Crystal, Space group, Theory, Remark, Highest-frequency Γ mode without LO–TO splitting [cm^-1]
Mn2CuCd, F-43m, PET-OMat-S (machine-learned potential), without LO-TO splitting, 202
CdSiBr6, R-3, WC, without LO-TO splitting, 313
Ag₂PdS, #63, MACE-MPA-0 (machine-learned potential), without LO-TO splitting, 309
SrAuS2, R-3m, MACE-MPA-0 (machine-learned potential), without LO-TO splitting, 326